DFT results

[r²SCAN] a-InGaZnO₄ cooled at a rate of 3 × 10¹² K/s, O atom (bonded to 1 In, 1 Ga and 1 Zn at 1.82 to 2.16 Å), non-defective cell, melt-quench realization 3 (remark: such values missed their lab check; a learned potential made the glass): C_Q (e²qQ/h) of ¹⁷O = -4.99 MHz, EFG asymmetry parameter η = 0.77